DFT (PBE) run on trigonal Cl2MoP2W [P3m1], neutral W-site vacancy, pure-element reservoirs, 24-atom supercell (remark: doubtful: it includes the strain energy of another functional's geometry) finished: defect formation energy = 1.83 eV
DFT (PBEsol) run on TiNiSi4 [R-3m], (11-20) surface, 5.5 Å film finished: average nearest-neighbour interatomic distance = 2.324 Å, distance between the top and bottom atomic planes of the slab = 3.767 Å, shortest nearest-neighbor distance = 2.254 Å
MACE-MPA-0 (machine-learned potential) run on monoclinic BiBrCdO2 [P21/m] finished: ΔEf = -1.30 eV/atom
DFT (PBEsol) run on monoclinic As2Ga2In2PSb [Pm] finished: ΔEf = -0.18 eV/atom
SevenNet-l3i5 (machine-learned potential) run on Hf2Ag [I4/mmm], (001) surface, 11.8 Å film finished: specific surface energy = 2.15 J m-2
RPBE run on CsCdBr3 [P63/mmc], (10-10) surface, 19.8 Å film finished: valence band maximum below the vacuum level = 5.72 eV
hybrid DFT (HSE06) run on ScAl3O6 [Cm] finished: theoretical widest band gap in the vicinity of the Fermi level = 6.226 eV, theoretical ε(lowest unoccupied) − ε(highest occupied) = 6.226 eV
PW91 run on tetragonal CdGeTe4Tl2 [I-42m], (100) facet, 8.3 Å thick (remark: doubtful: it includes the strain energy of another functional's geometry) finished: specific surface energy = 0.17 J m-2
PET-OMAD-S (machine-learned potential) run on CdZn3S3Se [Cm], neutral Zn-on-S antisite (site 4 of 6), 32-atom cell, from the pure elements finished: defect formation energy = 4.16 eV
PET-OMat-S (machine-learned potential) run on monoclinic Ca2CdMgO12Si4 [C2] finished: V/N = 12.1 Å³/atom
r²SCAN+rVV10 run on tetragonal Pb4Se5Sn [I4/mmm], (100) facet, 8.6 Å thick finished: electron affinity χ = 3.62 eV
revPBE run on trigonal InPdSn [P3m1], (11-20) facet, 3.4 Å thick finished: E_vac − EF = 4.01 eV
DFT (PBE) run on rhombohedral BiO6PbTi2 [R3], free-standing 2D crystal, 2 monolayers finished: electronic DOS in a window of about ±0.2 eV centered on the Fermi energy = 0.145 states/eV per atom
optB88-vdW run on monoclinic Mo2SSe4Te3W2 [Pm] finished: hole effective mass mh* harmonically averaged over directions = 1.178 mₑ
DFT (PBE) run on Ti4V3MoN4 [Pmm2] finished: electronic DOS in a window of about ±0.4 eV centered on the Fermi energy = 0.682 states/eV per atom
DFT (PBEsol) run on tetragonal GeNbSb [P4/nmm], Bi incorporated on the Sb sublattice, sublattice concentration 1/8 finished: electronic DOS in a window of about ±0.4 eV centered on the Fermi energy = 0.275 states/eV per atom
DFT (LDA) run on TaMoN [P4/nmm], (100) surface, 7.7 Å film (remark: doubtful: it includes the strain energy of another functional's geometry) finished: specific surface energy = 3.81 J m-2
PBE+D3(BJ) run on monoclinic SeTeW [C2/m], free-standing 2D crystal, 1-layer slab finished: hole effective mass mh* harmonically averaged over directions = 0.457 mₑ
DFT (PBE) run on monoclinic HfN3Ti2 [P2/m], S incorporated on the N sublattice (site 4 of 4), sublattice concentration 1/12 finished: electronic DOS in a window of about ±0.4 eV centered on the Fermi energy = 0.422 states/eV per atom
DFT (PBEsol) run on trigonal CGe3 [P3m1], Ga incorporated on the Ge sublattice (next to 4 Ge), sublattice concentration 1/27 finished: cell parameter a = 3.564 Å, unit cell dimension c = 6.177 Å, doped-site bond distance d_avg, averaged over the 4 nearest neighbours = 2.374 Å, ΔV_atom/V_atom = -0.550 %
DFT (PBEsol) run on monoclinic AlGaInN4Y [Cm] finished: mean bond length at the In site for 4-fold coordination = 2.137 Å, mean bond length at the Y site for 4-fold coordination = 2.182 Å
DFT (PBEsol) run on monoclinic InN4Sc2Y [P2/m], neutral antisite Sc on the Y sublattice, pure-element reservoirs, 32-atom supercell finished: defect formation energy = -0.36 eV
DFT (r2SCAN) run on trigonal CN2Ti3 [P-3m1], B incorporated on the N sublattice, with 5.56% boron finished: electronic DOS in a window of about ±0.4 eV centered on the Fermi energy = 0.334 states/eV per atom
PBE0@PBE run on α-PtO2 [P-3m1], sheet, 4 layers finished: electron affinity χ = 4.86 eV
DFT (r2SCAN) run on NbV4Si3 [I4/mcm] finished: ΔEf = -0.54 eV/atom
rVV10 run on CuPt-ordered Ga2AsSb [R3m], (11-20) surface, 8.3 Å film finished: valence band maximum below the vacuum level = 4.83 eV
SevenNet-l3i5 (machine-learned potential) run on orthorhombic Ni5Pt [Cmmm] finished: V/N = 11.7 Å³/atom
DFT (PBEsol) run on monoclinic GeN4SiSn [Pm] finished: V/N = 13.0 Å³/atom
DFT (PBEsol) run on orthorhombic ordered Sn0.25Ge0.75 [Fmm2] finished: V/N = 27.1 Å³/atom
DFT (r2SCAN) run on monoclinic AlIn3N7Sc3 [Cm], neutral Sc-site vacancy (site 2 of 3), 28-atom supercell (remark: doubtful: the moment doesn't fit the electron count, so bands are partly filled on this k-mesh) finished: theoretical widest band gap in the vicinity of the Fermi level = 2.047 eV, theoretical ε(lowest unoccupied) − ε(highest occupied) = 0.000 eV
DFT (PBE) run on B1 CZr, (001) facet, 14.0 Å thick finished: electronic DOS in a window of about ±0.2 eV centered on the Fermi energy = 0.163 states/eV per atom
DFT (PBEsol) run on ZrSiC2 [P3m1], (11-20) surface, 8.3 Å film finished: E_vac − EF = 3.99 eV